DFT results

At the RPBE on r2SCAN geometries level, vacancy-mediated migration of K in trigonal divanadium nitride (V$_{2}$N) (P$\bar{3}$1m, no. 162) (V-site substitutional–vacancy pair, vacancy also on the V site) (remark: the same calculation in r2SCAN missed its lab check) shows an activation energy of diffusion at a fixed vacancy concentration of 1.70 eV.